With VASP (PBEsol, Makov-Payne), we obtain for threefold-coordinated oxygen vacancy adjacent to Al in 5 nm HfO2 on 3 nm SiO2 a binding energy E_bind of 1.27 eV, a memory window width of 3.92 V, a common logarithm of the retention lifetime in seconds of 3.10 and a log10 of the erase time in seconds of -3.83.